Within an independent-particle absorption spectrum (r²SCAN, shifted to HSE06's gap), K3Cu3P2 [R-3m] is found to have an E(α = 1 μm⁻¹) of 2.10 eV, an independent-particle electronic dielectric constant of 6.78, a variation of the optical absorption onset with polarisation of 0.53 eV and a calculated blueshift of the optical absorption onset from the electronic band gap of 0.02 eV.
Within r²SCAN+rVV10 with independent particles and HSE06's gap, where absorption reaches 1 per μm, orthorhombic Tl2BiF5 [Amm2] (gap: HSE06, wavelength: 589, thickness: 500) (remark: by direct transitions alone, 0.31 eV above the indirect gap) is found to have an E(α = 1 μm⁻¹) of 4.00 eV.
Within r²SCAN with independent particles and r²SCAN's gap, where absorption reaches 1 per μm, rhombohedral Sr3SbAs [R-3] (remark: by direct transitions alone, 0.19 eV above the indirect gap) is found to have an E(α = 1 μm⁻¹) of 1.48 eV.
Within r²SCAN+rVV10 with independent particles and HSE06's gap, where absorption reaches 1 per μm, monoclinic Sb2SiS2F6 [C2] is found to have an E(α = 1 μm⁻¹) of 3.51 eV.
Within r²SCAN with independent particles and HSE06's gap, where absorption reaches 1 per μm, zinc-blende aluminum phosphide (remark: by direct transitions alone, 1.92 eV above the indirect gap) is found to have an E(α = 1 μm⁻¹) of 4.21 eV.
Within an independent-particle absorption spectrum (r²SCAN, shifted to HSE06's gap), monoclinic NbSbO4 [Cc] (remark: by direct transitions alone, 0.22 eV above the indirect gap) is found to have an E(α = 1 μm⁻¹) of 3.88 eV.
Within r²SCAN+rVV10 with independent particles and G0W0's gap, where absorption reaches 1 per μm, monoclinic Li3PO2S2 [P2_1/c] (gap: G0W0, wavelength: 237, thickness: 500) (remark: by direct transitions alone, 0.20 eV above the indirect gap) is found to have an E(α = 1 μm⁻¹) of 6.37 eV.
hexagonal SrTe (strontium telluride) [P6_3/mmc] was studied in r²SCAN with independent particles and HSE06's gap, where absorption reaches 1 per μm (remark: by direct transitions alone, 0.60 eV above the indirect gap), where its E(α = 1 μm⁻¹) equals 3.24 eV.
Within r²SCAN+rVV10 with independent particles and HSE06's gap, where absorption reaches 1 per μm, Ba2CdI3Br3 [P31m] (gap: HSE06, wavelength: 589, thickness: 500) (remark: by direct transitions alone, 0.14 eV above the indirect gap) is found to have an E(α = 1 μm⁻¹) of 3.13 eV.
trigonal Cs2TeO3 (cesium tellurite) [P321] was studied in an independent-particle absorption spectrum (r²SCAN, shifted to HSE06's gap) (remark: by direct transitions alone, 0.16 eV above the indirect gap), where its E(α = 1 μm⁻¹) equals 4.87 eV.
hexagonal WSi2P4 [P6_3/mmc] was studied in r²SCAN+rVV10 with independent particles and HSE06's gap, where absorption reaches 1 per μm, where its E(α = 1 μm⁻¹) equals 0.76 eV.
Within an independent-particle absorption spectrum (r²SCAN, shifted to HSE06's gap), triclinic BaUO2F4 [P-1] is found to have an E(α = 1 μm⁻¹) of 5.16 eV, an independent-particle electronic dielectric constant of 2.84, a V-number of 57.2 and a calculated blueshift of the optical absorption onset from the electronic band gap of 0.18 eV.
trigonal Li4Mg2CS2 [P-3m1] was studied in r²SCAN+rVV10 with independent particles and HSE06's gap, where absorption reaches 1 per μm (remark: by direct transitions alone, 0.72 eV above the indirect gap), where its E(α = 1 μm⁻¹) equals 2.58 eV.
cubic Sn6SiO8 [F-43m] was studied in r²SCAN+rVV10 with independent particles and HSE06's gap, where absorption reaches 1 per μm (remark: by direct transitions alone, 0.57 eV above the indirect gap), where its E(α = 1 μm⁻¹) equals 2.65 eV.
Within r²SCAN with independent particles and r²SCAN's gap, where absorption reaches 1 per μm, rhombohedral LiVO3 (lithium metavanadate) [R3c] (gap: own, wavelength: 589, thickness: 500) (remark: by direct transitions alone, 0.29 eV above the indirect gap) is found to have an E(α = 1 μm⁻¹) of 3.00 eV.
tetragonal AgHfF5 [I-4] (gap: HSE06, wavelength: 589, thickness: 500) was studied in PBEsol with independent particles and HSE06's gap, where absorption reaches 1 per μm (remark: by direct transitions alone, 0.57 eV above the indirect gap), where its E(α = 1 μm⁻¹) equals 5.56 eV.
Within r²SCAN with independent particles and G0W0's gap, where absorption reaches 1 per μm, tetragonal SrCaAl4Se8 [P422] is found to have an E(α = 1 μm⁻¹) of 4.91 eV.
rhombohedral MgTeCl6 [R3] (gap: G0W0, wavelength: 226, thickness: 500) was studied in r²SCAN+rVV10 with independent particles and G0W0's gap, where absorption reaches 1 per μm (remark: by direct transitions alone, 0.06 eV above the indirect gap), where its E(α = 1 μm⁻¹) equals 5.02 eV.
Within r²SCAN+rVV10 with independent particles and G0W0's gap, where absorption reaches 1 per μm, monoclinic InZrCl4F [C2/m] (remark: by direct transitions alone, 0.40 eV above the indirect gap) is found to have an E(α = 1 μm⁻¹) of 4.85 eV.
orthorhombic NbOBr2 (niobium oxide dibromide) [Imm2] was studied in an independent-particle absorption spectrum (r²SCAN+D4, shifted to HSE06's gap) (remark: by direct transitions alone, 0.38 eV above the indirect gap), where its E(α = 1 μm⁻¹) equals 2.18 eV.
Within r²SCAN with independent particles and r²SCAN's gap, where absorption reaches 1 per μm, rhombohedral Ag3HS2 [R-3m] (remark: by direct transitions alone, 0.57 eV above the indirect gap) is found to have an E(α = 1 μm⁻¹) of 2.43 eV.
Within r²SCAN+rVV10 with independent particles and HSE06's gap, where absorption reaches 1 per μm, orthorhombic ZnInSbTe [Pmn2_1] is found to have an E(α = 1 μm⁻¹) of 1.26 eV.
Within r²SCAN with independent particles and HSE06's gap, where absorption reaches 1 per μm, orthorhombic CsMoAsO6 [Pnma] is found to have an E(α = 1 μm⁻¹) of 3.52 eV.
Within r²SCAN+rVV10 with independent particles and r²SCAN+rVV10's gap, where absorption reaches 1 per μm, SbSeI [Pnma] (remark: by direct transitions alone, 0.11 eV above the indirect gap) is found to have an E(α = 1 μm⁻¹) of 1.74 eV.